Calculated properties

When ordered Mg0.5Zn0.5Se (R-3m) is calculated with PET-OMat-S (machine-learned potential), the energy of formation is -0.8 eV/atom.
We ran PET-OMat-S (machine-learned potential) on TaW7N8 (Fmm2) and found that its energy of formation is -0.3 eV/atom.